Simulation summary

compound  symmetry  case  method  remark  result
gas-phase dissociative ionization e⁻ + HfCl(OEt) → HfCl + OEt⁺ (rearranged) + 2 e⁻  -  -  r2SCAN-D4//ωB97X-D3(BJ)  not checked against measurements; the spin-orbit correction may lower a closed shell slightly too much  minimum energy thermochemically required for the reaction at 0 K 11.71 eV
Mo1 Si2  I4/mmm, tetragonal  substitutional Ga on the Si site at a stacking fault on the (110) plane, displacement vector 1/4[1-11]  PBEsol on r2SCAN geometries  not checked against measurements  E_seg at the site nearest the fault plane, negative for binding -0.101 eV
wurtzite-type Al0.67Sc0.33N containing Si at 18.8% of cation sites and charge-balancing cation vacancies at 6.25% of cation sites  -  fully relaxed, single Al20Sc16Si9N48 SQS  r2SCAN+rVV10  -  density 3.363 g/cc; effective IR-active phonon frequency for E ⊥ c 604 cm⁻¹; c-axis effective polar phonon wavenumber 449 cm⁻¹
clean TiN(100)  -  reaction MoCl5 → MoCl4* + Cl* at a full inhibitor layer of bis(dimethylamino)dimethylsilane (bound by SiMe2(NMe2)2 → SiC4H12N* + C2H6N*; 1.1 per nm²), 1.78 nm² supercell, gas pressure 10 Pa  transition-state theory on optB88-vdW//r2SCAN+rVV10  not checked against measurements; from a constrained structure, not a true saddle; other bonds change too; with estimated vibrations  log10 of the rate constant of the reverse reaction in s⁻¹ at 400 °C 12.9; log10(r_fwd / s⁻¹) per site at 400 °C, reverse reaction neglected 4.1